DFT results

Compound; Case; Method; Remark; Result
bare Ir(111); "Cl atom (bonded to 3 Ir of the surface; one of 2 alike) of reacted SOCl2 (split into OS (on Ir) and 2 × Cl (on Ir)), coverage 0.98 per nm²"; r2SCAN ΔSCF on r2SCAN+rVV10 geometries; other products may be lower; chlorine 2p3/2 electron binding energy below the Fermi level after calibration against a single experimental peak 198.69 eV
chlorine-passivated Si(100)-2×1 surface with a single Cl on every dimer atom; "surface Cl atom (bonded to Hf of the adsorbate; 0.9 Å below the adsorbate-free surface's top heavy atom) beside reacted Hf(OMe)4 (turned into C4H12Cl2HfO4 (with Cl2 from the slab, on Si)), 0.85 nm⁻² coverage"; HSE06 ΔSCF on r2SCAN+rVV10 geometries; "its lab check passed, but had no case like this; other products may be lower"; Cl 2p3/2 binding energy (referenced to the vacuum level of the adsorbate-free surface, calibrated to one measured line) 203.52 eV
a-Si3N4 with 4.3 NH2/nm² and 4.3 NH/nm²; "Cl atom (bonded to Ta; accepting an H bond from N; one of 5 alike) of intact adsorbed TaCl5, 0.86 nm⁻² coverage"; HSE06 ΔSCF on r2SCAN+rVV10 geometries; "its lab check passed, but had no case like this; one small patch, and a learned potential made the glass; the surface is metastable, as it has a lower form; a bond of the surface opens"; Cl 2p3/2 binding energy (referenced to the vacuum level of the adsorbate-free surface, calibrated to one measured line) 202.58 eV
Cu(100), with half a layer of Cl in fourfold hollows (c(2×2)); "surface Cl atom (bonded to 4 Cu; level with the surface's top heavy atom; one of 8 alike)"; PBEsol ΔSCF on r2SCAN+rVV10 geometries; -; chlorine 2p3/2 electron binding energy below the Fermi level after calibration against a single experimental peak 198.52 eV
SiO2/Si(001) stack (structure 2); "added Cl atom (bonded to 1 Si at 2.10 Å; 0.7 Å into the amorphous SiO2 from the interface) at a regular Si-Si bond with added H and Cl (charge 0; 1.0 Å into the Si from the interface) in a stack"; PBEsol ΔSCF on HSE06 geometries; "atoms' shifts narrowly missed their lab check; one small model of the interface"; Cl 2p3/2 binding energy relative to the Si valence band maximum, calibrated to one experimental peak 199.21 eV
0.25 ML O(hcp)/Ru(0001)-(2×2); Cl atom (bonded to Si, and to Ru of the surface) of intact adsorbed SiH2Cl2, 0.99 nm⁻² coverage; RPBE ΔSCF on r2SCAN+rVV10 geometries; "its lab check passed, but had no case like this; at best metastable, as a reacted form is lower"; chlorine 2p3/2 electron binding energy below the Fermi level after calibration against a single experimental peak 199.97 eV
Mo(110), with half a layer of O in threefold hollows (2×1); Cl atom (bonded to Si, and to Mo of the surface) of intact adsorbed SiMe3Cl, coverage 0.89 per nm²; r2SCAN ΔSCF on r2SCAN+rVV10 geometries; "its lab check passed, but had no case like this; at best metastable, as a reacted form is lower"; chlorine 2p3/2 electron binding energy below the Fermi level after calibration against a single experimental peak 199.75 eV
hydroxylated monoclinic ZrO2(-111), with 4.5 bridging OH per nm²; "Cl atom (in Cl2HHfO; bonded to Hf, and to Zr of the surface) of the adsorbed product of the step O-HfCl3* + H2O → O-HfCl2(OH)* + HCl (earlier: HfCl4 binds at O-H and loses Cl as HCl), coverage 0.75 per nm²"; PBEsol ΔSCF on r2SCAN+rVV10 geometries; "its lab check passed, but had no case like this; the product may have lower forms"; Cl 2p3/2 binding energy (referenced to the vacuum level of the adsorbate-free surface, calibrated to one measured line) 203.57 eV
clean (111) surface of rhodium; "Cl atom (in ClSi; bonded to Si) of reacted SiCl2 (split into ClSi (on Rh) and Cl (on Rh)), 1.01 nm⁻² coverage"; PBEsol ΔSCF on r2SCAN+rVV10 geometries; "its lab check passed, but had no case like this; other products may be lower"; chlorine 2p3/2 electron binding energy below the Fermi level after calibration against a single experimental peak 198.99 eV
bare CoSi2(111), ending in a Si-Co-Si trilayer; Cl atom (bonded to Si of the surface) of reacted TaCl5 (split into Cl3Ta (on Co and Si), Cl (on Si) and Cl (on Co and Si)), coverage 0.91 per nm²; r2SCAN ΔSCF on r2SCAN+rVV10 geometries; "its lab check passed, but had no case like this; other products may be lower"; chlorine 2p3/2 electron binding energy below the Fermi level after calibration against a single experimental peak 198.36 eV
am-Al2O3 with a surface F concentration of 7.2 at./nm²; Cl atom (bonded to Si) of intact adsorbed SiH2Cl2, 0.90 nm⁻² coverage; PBEsol ΔSCF on r2SCAN+rVV10 geometries; "its lab check passed, but had no case like this; one small patch, and a learned potential made the glass; the surface is metastable, as it has a lower form"; Cl 2p3/2 binding energy (referenced to the vacuum level of the adsorbate-free surface, calibrated to one measured line) 206.51 eV
clean bixbyite In2O3(111) surface; "Cl atom (in ClMoO2; bonded to Mo) of the adsorbed product of the step MoO2Cl2 → MoO2Cl* + Cl*, 0.56 nm⁻² coverage"; HSE06 ΔSCF on r2SCAN+rVV10 geometries; "its lab check passed, but had no case like this; the product may have lower forms"; Cl 2p3/2 binding energy (referenced to the vacuum level of the adsorbate-free surface, calibrated to one measured line) 205.32 eV